{"formula": "near-interface V_S, amorphous Al2O3 on 1L MoS2", "case": "1.5 Å into the monolayer MoS2 from interface 1, total charge 0, reaction: the S vacancy + H2 → 2 H on its cations", "xc": "RPBE", "remark": "one path at one site in one model; not checked against measurements", "initial-state energy relative to the isolated neutral site and gas-phase H2 [eV]": 0.39, "relative energy of the transition state (zero: separated neutral site and H2 gas molecule) [eV]": 1.08, "E_FS relative to neutral site + H2(g) [eV]": 0.20}
{"formula": "SbF2 → SbF + F (gas phase)", "xc": "CCSD(T)//ωB97X-D3(BJ)", "remark": "not checked against measurements", "BDE at 0 K [eV]": 4.51}
{"formula": "amorphous SiO2 with 4.1 Si-CH3 groups/nm²", "case": "intact adsorbed BuPO3H2, areal coverage of 0.69 per square nanometer", "xc": "r²SCAN on r²SCAN+rVV10 geometries", "remark": "one small patch, and a learned potential made the glass", "E_vac(with adsorbate) − E_vac(without adsorbate) [eV]": 0.03}
{"formula": "HfZrO4", "sg": "Pc", "case": "Mg on Hf's site next to N on O's site, polar orthorhombic phase, Hf and Zr in alternate (001) planes, charge +3, on the O site with 2 Hf at 2.04 to 2.13 Å and 1 Zr at 2.17 Å", "xc": "DFT-r2SCAN", "remark": "such values missed their lab check", "O 1s binding energy shift relative to defect-free bulk in the initial-state approximation (single atom 4.3 Å from the defect centre) [eV]": 0.33, "O 1s binding energy shift relative to defect-free bulk in the initial-state approximation (single atom 4.9 Å from the defect centre) [eV]": 0.75, "O 1s binding energy shift relative to defect-free bulk in the initial-state approximation (single atom 5.8 Å from the defect centre) [eV]": 0.70}
{"formula": "amorphous WO3 with 4.1 × 10¹⁴ OH/cm² (model of W native oxide)", "case": "reaction O-H* + Ru(EtCp)(NC4H4) → O-Ru(EtCp)* + pyrrole (Ru(EtCp)(NC4H4) = (ethylcyclopentadienyl)(pyrrolyl)ruthenium), 10 Pa gas pressure, 1.46 nm² cell", "xc": "transition-state theory on r²SCAN+rVV10", "remark": "this method missed its lab check on sticking probabilities; one patch of a glass that a learned potential made", "activation energy of the reaction from the adsorbed state, from the local Arrhenius slope at 250 °C [eV]": 0.57, "log10 of the prefactor of the reaction from the adsorbed state in s⁻¹ at 250 °C": 13.2, "log10 of the rate constant from the adsorbed state in s⁻¹ at 250 °C": 7.7, "common logarithm of the rate coefficient for the reverse process (per second) at 250 °C": 11.2, "log10 of the reactive sticking coefficient at 250 °C": 0.0}
{"formula": "hydrogenated amorphous SiC with 42 atomic percent hydrogen (simulated as Si40C44H60)", "case": "reaction Si-CH3 + HF → Si-F + CH4 of one molecule with one Si-CH3 bond, at one 1.89 Å bond picked for a low product, with the attacked Si bonded to 4 C, and the leaving C to 3 H and 1 Si at angles of 104°, 109° and 122° to the bond", "xc": "transition-state theory on r²SCAN+rVV10", "remark": "not checked against measurements; the glass is a bond-switching model; no tunnelling or back reaction", "log10(A/s⁻¹) at 900 °C (ZPE term included in A)": 12.3}
{"formula": "gas-phase dissociative ionization e⁻ + B(OEt)2 → B(OEt) + OEt⁺ (rearranged) + 2 e⁻", "xc": "B2GP-PLYP-D3(BJ)//ωB97X-D3(BJ)", "remark": "not checked against measurements", "0 K thermochemical limit for the reaction [eV]": 9.93}
{"formula": "OH-terminated α-Al2O3(0001) (hydroxylated, 15.3 bridging groups per nm²)", "case": "etch step *Al + *OH + HF(g) → *Al-F + H2O(g) (HF turning OH into H2O), 1.37 nm² supercell", "xc": "rev-vdW-DF2//r²SCAN+rVV10", "remark": "not checked against measurements; a lower path may exist", "barrier height measured from the adsorbed state [eV]": 1.83, "energy of the transition state relative to the isolated reactants [eV]": 0.94, "backward barrier from the adsorbed product state [eV]": 2.11}
{"formula": "a-Ga-Zn-O (cation ratio Ga:Zn = 1:2)", "case": "Ga atom (with a share of the trapped electrons; neighbours O at 1.89, 1.89 and 1.98 Å; nearest metal Zn at 2.38 Å; 2.68 Å from the defect) at interstitial H (charge -1; as a hydroxyl; nearest metals Ga at 2.3 Å, Zn at 2.4 Å, Ga at 2.7 Å, Ga at 2.8 Å and Zn at 2.9 Å)", "xc": "LAK ΔSCF on r²SCAN geometries", "remark": "not checked against measurements; a learned potential made the glass; metals trap two of the electrons, and in HSE06 such forms are almost never as stable as charge +1; without the cell's charged background, about 0.2 eV higher per unit of positive charge", "XPS chemical shift ΔE_b of the Ga 2p level relative to its mean in the defect-free film [eV]": -0.96}
{"formula": "HBr adsorbed on bare cubic TaN(100), distorted", "case": "coverage 0.65 per nm², reacted: split into Br (on Ta) and H (on Ta), 1 Br-H bond opened", "xc": "r²SCAN+rVV10", "remark": "the thin slab distorts; the surface is metastable, as it has a lower form", "dispersion component of the adsorption energy from the nonlocal correlation functional [eV]": -0.18}
{"formula": "polar Pca2₁ HfO2 containing Ca on 3.12% of cation sites together with compensating O-site vacancies on 1.56% of O sites", "case": "(111) film, -3% epitaxial strain, one Hf31CaO63 SQS supercell", "xc": "DFT-PBEsol", "remark": "not checked against measurements", "lattice parameter a [Å]": 5.165, "b lattice parameter [Å]": 4.974, "c-axis length [Å]": 5.018}
{"formula": "amorphous In-Ga-Zn-O (In:Ga:Zn = 2:1:1)", "case": "H atom (neighbours Zn at 1.70 Å (which has 3 O), Ga at 1.99 Å (2 O), In at 2.14 Å (5 O); nearest O at 2.69 and 2.88 Å) at an O vacancy holding one H (charge -1; as H on metal; the missing O was bonded to 1 In, 1 Ga and 1 Zn; nearest metals Zn at 1.9 Å, In at 2.2 Å, Ga at 2.4 Å, Ga at 3.0 Å and Ga at 3.4 Å)", "xc": "DFT-r2SCAN", "remark": "such values missed their lab check, which had only other elements; a learned potential made the glass; metals trap two of the electrons, and in HSE06 such forms are almost never as stable as charge +1; includes a lasting rearrangement of the glass", "²H quadrupolar coupling constant (C_Q) [MHz]": 0.037, "EFG asymmetry parameter η": 0.79}